First-principles data

DFT-r2SCAN predicts that Li3Bi in P63/mmc has a volume of 20.8 Å³/atom.